According to DFT-r2SCAN, AlB2 (space group P6/mmm) has a density of 3.19 g/cm³, an energy above competing phases of 18 meV/atom, a cohesive energy of 5.36 eV/atom and a states at Fermi level of 0.12 per eV per atom. Measurements on it find a density of 3.19 g/cm³ (298 K).

According to DFT-r2SCAN, theta-dinickel silicide has a net moment of 0.00 μB per atom.

According to HSE06, of the electrons alone, at long wavelengths, alpha-samarium metaborate has a birefringence of 0.084 and a refractive index of 1.741.

At the DFT-r2SCAN level, AuCsSe$_2$Zn (space group Cmme) shows a bulk modulus of 23 GPa.

At the r²SCANh level, BeGa$_2$Te$_4$ (space group I$\bar{4}$) shows an electronic permittivity of 8.32, a lowest optical vibration at Γ of 70 cm⁻¹ and a highest vibration at Γ, with the longitudinal shift of 457 cm⁻¹.

According to DFT-r2SCAN, F$_7$PaRb$_2$ (space group C2/c) has a density of 5.35 g/cm³, an energy above competing phases of -20 meV/atom and a cohesive energy of 5.17 eV/atom.

According to r²SCAN+rVV10, the In$_2$Sb$_4$SnZn (213) surface (space group I$\bar{4}$2m) (remark: may be polar) has a surface energy of 0.71 J/m².

At the Boltzmann equation in r²SCAN+U level, Na$_2$Ni$_3$O$_6$ (space group C2/m) (temperature: 300) (remark: without scattering by spins) shows a mean lattice thermal conductivity in r2SCAN+U at 300 K of 11.4 W/(m K), a lattice thermal conductivity in its worst direction at 300 K by the Boltzmann equation in r2SCAN+U of 4.16 W/(m K) and a ratio of the best direction's lattice thermal conductivity to the worst's at 300 K by the Boltzmann equation in r2SCAN+U of 3.82.